DFT results

DFT-HSE06 gives TiRuBr6 (space group P-31m) (+1% biaxial strain in the (0001) plane) a theoretical minimum direct energy gap of 1.579 eV. DFT-r2SCAN predicts that In₃ScS₆ (space group R-3, no. 148) (ε_biax = -0.5% in the (10-10) plane) has a theoretical minimum direct energy gap of 1.780 eV. LAK gives Sn₂BO₃Br (space group P321, no. 150) (at the lattice parameters of Pb₂BO₃Br) a theoretical minimum direct energy gap of 3.174 eV. DFT-HSE06 predicts that beta-zinc pyrovanadate (space group C2/m, no. 12) ((001) biaxial strain, ε∥ = -4.5%, ε⊥ = 0) has a theoretical minimum direct energy gap of 4.012 eV and an orientationally averaged effective hole mass (harmonic average) of 1.639 m_0.